PBEsol (partly with r2SCAN force constants) + T-matrix and Boltzmann transport predicts that Sn on C's site in 4H-SiC (P63mc) (4H polytype, hexagonal (h) C site, neutral, 1e20 defects/cm³) (remark: the same calculation in r2SCAN missed its lab check; from a small supercell, whose images affect the defect strongly) has a lattice thermal conductivity at 300 K (perpendicular to c) of 141 W/(m K) and a lattice thermal conductivity at 300 K (along c) of 128 W/(m K). HSE06 (partly with r2SCAN force constants) + T-matrix and Boltzmann transport gives iron incorporated on the silicon sublattice in β-Si3N4 (P63/m) (charge -1, 5 unpaired electrons, no free-carrier scattering, 1e20 defects/cm³) (remark: the same calculation in r2SCAN missed its lab check on dopants that give free carriers; the defect's scattering is probably a little low; leaves out scattering by the defect's spin or reorientation; this method makes the pure crystal's conductivity far too high) a lattice thermal conductivity at 300 K (perpendicular to c) of 75.0 W/(m K) and a lattice thermal conductivity at 300 K (along c) of 134 W/(m K). PBEsol (partly with r2SCAN force constants) + T-matrix and Boltzmann transport gives Zn on Ga's site in zinc-blende GaAs (F-43m) (charge -1, no free-carrier scattering, 1e20 defects/cm³) (remark: the same calculation in r2SCAN missed its lab check on dopants that give free carriers; the defect's scattering is probably a little low; the change in the bonds probably reaches beyond the atoms calculated) a lattice thermal conductivity at 300 K (with only the defect's force-constant change) of 32.8 W/(m K). HSE06 (partly with r2SCAN force constants) + T-matrix and Boltzmann transport predicts that niobium incorporated on the hafnium sublattice in monoclinic HfO2 (P21/c) (charge +1, no free-carrier scattering, 1e20 defects/cm³, axes a < b < c) (remark: the same calculation in r2SCAN missed its lab check on dopants that give free carriers; the defect's scattering is probably a little low; the host's anharmonic force constants fit less well than usual) has a lattice thermal conductivity at 300 K (along a) of 12.8 W/(m K), a lattice thermal conductivity at 300 K (along b) of 13.6 W/(m K) and a lattice thermal conductivity at 300 K (perpendicular to a and b) of 10.9 W/(m K). PBEsol (partly with r2SCAN force constants) + T-matrix and Boltzmann transport predicts that beryllium incorporated on the gallium sublattice in rhombohedral ZnInGaO4 (R3m) (ordered model, charge -1, no free-carrier scattering, 1e20 defects/cm³, averaged over directions) (remark: the same calculation in r2SCAN missed its lab check on dopants that give free carriers; the defect's scattering is probably a little low; the real, disordered material conducts heat much less well) has a lattice thermal conductivity at 300 K (with only the defect's force-constant change) of 19.9 W/(m K). HSE06 (partly with r2SCAN force constants) + T-matrix and Boltzmann transport predicts that zirconium incorporated on the gallium sublattice in cubic GaP (charge +1, no free-carrier scattering, 1e20 defects/cm³) (remark: the same calculation in r2SCAN missed its lab check on dopants that give free carriers; the defect's scattering is probably a little low; from a small supercell, whose images affect the defect strongly) has a lattice thermal conductivity at 300 K (with only the defect's force-constant change) of 43.0 W/(m K). PBEsol (partly with r2SCAN force constants) + T-matrix and Boltzmann transport predicts that In on Al's site in alpha-Al2O3 (R-3c) (neutral, 1e20 defects/cm³) (remark: the same calculation in r2SCAN missed its lab check) has a lattice thermal conductivity at 300 K (perpendicular to c) of 27.2 W/(m K) and a lattice thermal conductivity at 300 K (along c) of 27.1 W/(m K). HSE06 (partly with r2SCAN force constants) + T-matrix and Boltzmann transport predicts that arsenic incorporated on the oxygen sublattice in wurtzite ZnO (neutral, 1 unpaired electron, 1e20 defects/cm³, averaged over directions) (remark: the same calculation in r2SCAN missed its lab check; leaves out scattering by the defect's spin or reorientation) has a lattice thermal conductivity at 300 K (free paths limited by boundaries to 20 nm) of 8.22 W/(m K), a lattice thermal conductivity at 300 K (free paths limited by boundaries to 100 nm) of 13.2 W/(m K) and a lattice thermal conductivity at 300 K (free paths limited by boundaries to 1000 nm) of 18.2 W/(m K). HSE06 (partly with r2SCAN force constants) + T-matrix and Boltzmann transport predicts that chlorine at an interstitial site in diamond (C) (charge +1, no free-carrier scattering) (remark: the same calculation in r2SCAN missed its lab check on dopants that give free carriers; from a small supercell, whose images affect the defect strongly) has a lattice thermal conductivity at 300 K (1e17 defects/cm³) of 2590 W/(m K), a lattice thermal conductivity at 300 K (1e18 defects/cm³) of 2400 W/(m K), a lattice thermal conductivity at 300 K (1e19 defects/cm³) of 1570 W/(m K) and a lattice thermal conductivity at 300 K (1e20 defects/cm³) of 577 W/(m K). PBEsol (partly with r2SCAN force constants) + T-matrix and Boltzmann transport predicts that sulfur incorporated on the oxygen sublattice in periclase (MgO) (neutral, 1e20 defects/cm³) (remark: the same calculation in r2SCAN missed its lab check) has a lattice thermal conductivity at 300 K (free paths limited by boundaries to 20 nm) of 16.2 W/(m K), a lattice thermal conductivity at 300 K (free paths limited by boundaries to 100 nm) of 25.2 W/(m K) and a lattice thermal conductivity at 300 K (free paths limited by boundaries to 1000 nm) of 34.0 W/(m K). PBEsol (partly with r2SCAN force constants) + T-matrix and Boltzmann transport gives interstitial Ni in zinc-blende InP (F-43m) (neutral, 1e20 defects/cm³) (remark: the same calculation in r2SCAN missed its lab check) a lattice thermal conductivity at 300 K (free paths limited by boundaries to 20 nm) of 3.25 W/(m K), a lattice thermal conductivity at 300 K (free paths limited by boundaries to 100 nm) of 6.32 W/(m K) and a lattice thermal conductivity at 300 K (free paths limited by boundaries to 1000 nm) of 11.4 W/(m K). PBEsol (partly with r2SCAN force constants) + T-matrix and Boltzmann transport gives interstitial K in diamond cubic Si (Fd-3m) (charge +1, no free-carrier scattering, 1e20 defects/cm³) (remark: the same calculation in r2SCAN missed its lab check on dopants that give free carriers) a lattice thermal conductivity at 300 K (free paths limited by boundaries to 20 nm) of 10.5 W/(m K), a lattice thermal conductivity at 300 K (free paths limited by boundaries to 100 nm) of 19.2 W/(m K) and a lattice thermal conductivity at 300 K (free paths limited by boundaries to 1000 nm) of 34.8 W/(m K). r2SCAN + T-matrix and Boltzmann transport gives bromine incorporated on the nitrogen sublattice in w-AlN (charge +2, no free-carrier scattering, 1e20 defects/cm³, averaged over directions) (remark: this method missed its lab check on dopants that give free carriers) a lattice thermal conductivity at 300 K (with only the defect's mass change) of 160 W/(m K). r2SCAN + T-matrix and Boltzmann transport gives a vacant N lattice site in hexagonal GaN (charge +1, no free-carrier scattering, 1e20 defects/cm³, averaged over directions) (remark: this method missed its lab check on dopants that give free carriers; the defect's scattering is probably a little low; a lower structure may have been missed; this charge state may not be the stable one) a lattice thermal conductivity at 300 K (free paths limited by boundaries to 20 nm) of 16.0 W/(m K), a lattice thermal conductivity at 300 K (free paths limited by boundaries to 100 nm) of 31.7 W/(m K) and a lattice thermal conductivity at 300 K (free paths limited by boundaries to 1000 nm) of 51.6 W/(m K). PBEsol (partly with r2SCAN force constants) + T-matrix and Boltzmann transport gives vanadium incorporated on the indium sublattice in bixbyite In2O3 (Ia-3) (C2-symmetric In site, charge +2, no free-carrier scattering, 1e20 defects/cm³) (remark: the same calculation in r2SCAN missed its lab check on dopants that give free carriers; the defect's scattering is probably a little low) a lattice thermal conductivity at 300 K (with only the defect's force-constant change) of 10.6 W/(m K). r2SCAN + T-matrix and Boltzmann transport gives Er on Si's site in zinc-blende GeSi (F-43m) (ordered model, charge -1, Er relaxed off the site, no free-carrier scattering) (remark: this method missed its lab check on dopants that give free carriers; the real, disordered material conducts heat much less well; rough, as an atom is too loosely held to be harmonic) a lattice thermal conductivity at 300 K (1e17 defects/cm³) of 125 W/(m K), a lattice thermal conductivity at 300 K (1e18 defects/cm³) of 112 W/(m K), a lattice thermal conductivity at 300 K (1e19 defects/cm³) of 68.2 W/(m K) and a lattice thermal conductivity at 300 K (1e20 defects/cm³) of 23.1 W/(m K).